DFT results

TeSe2 (R-3m) by r2SCAN+rVV10 -> gap slope with pressure -97.7 meV/GPa, theoretical gap slope with log volume 2.56 eV, theoretical least direct gap slope with log volume 3.89 eV, hydrostatic bulk modulus 26.2 GPa